Simulation summary

## Ra4In6O13 [Iba2]
HSE06 with spin-orbit coupling where it matters, at 300 K results
electron density-of-states effective mass (HSE06): 0.25 mₑ

## Sn$_{8}$O$_{8}$(TeO$_{4}$)(SO$_{4}$)$_{7}$ [No. 5], carriers: electrons
HSE06 with spin-orbit coupling where it matters, at 300 K results
electron density-of-states effective mass (HSE06): 0.87 mₑ

## La$_{6}$WO$_{12}$ [No. 148]
HSE06 with spin-orbit coupling where it matters, at 300 K results
electron density-of-states effective mass (HSE06): 17.28 mₑ

## HfGe$_{2}$O$_{6}$ [No. 136]
HSE06 with spin-orbit coupling where it matters, at 300 K results
electron density-of-states effective mass (HSE06): 0.37 mₑ

## Ba$_{3}$P$_{6}$O$_{6}$N$_{8}$ [No. 147]
HSE06 with spin-orbit coupling where it matters, at 300 K results
electron density-of-states effective mass (HSE06): 2.26 mₑ

## PrVO$_{4}$ [No. 141]
HSE06 with spin-orbit coupling where it matters, at 300 K results
remark: without spin-orbit coupling
electron density-of-states effective mass (HSE06): 1.04 mₑ

## 6H-perovskite Ba$_{3}$MgSb$_{2}$O$_{9}$
HSE06 with spin-orbit coupling where it matters, at 300 K results
electron density-of-states effective mass (HSE06): 0.39 mₑ

## MgZr$_{2}$O$_{5}$ [No. 63]
HSE06 with spin-orbit coupling where it matters, at 300 K results
electron density-of-states effective mass (HSE06): 2.14 mₑ

## Zn3MoN4 [Pmn21]
HSE06 with spin-orbit coupling where it matters, at 300 K results
electron density-of-states effective mass (HSE06): 3.60 mₑ

## AlGeTe$_{3}$ [No. 162], carriers: electrons
HSE06 with spin-orbit coupling where it matters, at 300 K results
electron density-of-states effective mass (HSE06): 0.68 mₑ

## Ti$_{4}$Sb$_{2}$O$_{11}$ [No. 15]
HSE06 with spin-orbit coupling where it matters, at 300 K results
electron density-of-states effective mass (HSE06): 2.58 mₑ

## MgAl$_{2}$SiN$_{4}$ [No. 7]
HSE06 with spin-orbit coupling where it matters, at 300 K results
electron density-of-states effective mass (HSE06): 0.35 mₑ